First-principles data

Li3 Mg5 (#156), lattice parameters set to Li3Ag5 values by DFT-PBE → mean distance to the nearest neighbour 2.818 Å, mean distance from the Mg site to its 12 nearest neighbours 2.939 Å